ZrS2 (space group No. 194), 2D form, 4-layer slab; PBE+D3(BJ); cleavage energy E_cl 0.4 J/m²
ordered AlAs0.5P0.5 (space group No. 115); PBEsol; cell parameter a 3.941 Å; cell parameter along the c axis 5.576 Å
TiNbCN (space group R3m), Hf substituting for Ti, 1 in 7; r2SCAN; electronic density of states near the Fermi level (within about 0.4 eV) 0.318 states/eV per atom
CeMg2Si2-type BaPd2As2; r2SCAN; cell parameter a 4.375 Å; cell parameter along the c axis 5.817 Å; vs observed: a = 4.346, c = 5.758 Å (CeMg2Si2 type)
In (001) surface (space group No. 229), film thickness 5.6 Å; LDA+SOC (remark: doubtful); workfunction 4.4 eV; vs observed: In (I4/mmm): work function 4 eV
AuAg (11-20) surface (space group No. 187), film thickness 4.4 Å; PBEsol+D3(BJ); electronic density of states near the Fermi level (within about 0.2 eV) 0.283 states/eV per atom
ordered Ta0.5Nb0.5P (010) surface (space group No. 7), film thickness 4.7 Å; optB88-vdW; workfunction 4.6 eV
TiFeS2 (space group No. 164); PET-OMat-S (machine-learned potential); cell volume per atom 14 Å³/atom
Nb2WMoS8 (space group Pmm2), Sb substituting for Nb (site 1 of 2), 1 in 8; r²SCAN+D3(BJ); electronic density of states near the Fermi level (within about 0.4 eV) 0.343 states/eV per atom
ordered Pt2Si0.75Ge0.25 (space group No. 123); PET-OMAD-S (machine-learned potential); Debye temperature from elastic constants 251.5 K
Zr3CN2 (10-10) surface (space group No. 164), film thickness 11.3 Å; optB88-vdW; computed band gap E_g 0.0 eV
L12 PtNi3 (111) surface (space group No. 221), film thickness 4.2 Å; LDA (remark: doubtful: it includes the strain energy of another functional's geometry); γ_surf 2.7 J/m²
SnPbS2 (space group No. 123); LDA; isotropic shear modulus μ (Hill approximation) 33.94 GPa; E_VRH 87.01 GPa; formation energy referenced to the Fm-3m phases of PbS and SnS 7.629 meV per atom; Poisson's ratio ν_H in the Hill approximation 0.282; polycrystalline longitudinal elastic wave velocity v_l 4.077 km s⁻¹; aggregate shear-wave velocity V_S 2.247 km s⁻¹
Hf4ZnSn (010) surface (space group No. 12), film thickness 5.4 Å; LDA; γ_surf 2.3 J/m²
ScInGa2O6 (space group No. 164), Cd_Ga defect, site fraction 1/6; r²SCANh; computed largest gap near E_F 2.520 eV; computed energy gap between occupied and unoccupied states 0.818 eV; net spin magnetic moment per cell 1 μB; maximum local spin moment 0.314 μB
wurtzite-derived ZnSiN2 (100) surface, film thickness 7.9 Å; PBEsol; ionization energy 5.6 eV